Formula  Space group  Theory  ΔEf [eV atom⁻¹]
SrMg5  P6/mmm  DFT-r2SCAN  -0.05
Na12Si3N8  C2  DFT-r2SCAN  -0.42
MnGe4Te2  P-3m1  r2SCAN+rVV10  -0.13
BaY2Si3O10  P21/m  DFT-HSE06  -3.31
NF3  Pnma  HSE06+D3  -0.51
Li3Zn2Sn4  P6_3/mmc  DFT-r2SCAN  -0.16
TiSiS  P4/nmm  DFT-r2SCAN  -1.07
Ba4Rh6O19  I23  DFT-r2SCAN  -1.46
half-Heusler MgPtSb  F-43m  DFT-r2SCAN  -0.79
BiZn(OH)Te2·5H2O  Cm  optB86b-vdW  -0.90
CuMgN  P6_3/mmc  DFT-HSE06  -0.27
MgTi4N5  I4/m  DFT-r2SCAN  -1.81
TbAlB4  Pbam  DFT-r2SCAN  -0.55
Ca2InSb13  Fm-3m  r2SCAN+rVV10  -0.15
MnFeNi6  P4/mmm  DFT-r2SCAN  -0.18
TlBi2  P6/mmm  r2SCAN+rVV10  0.00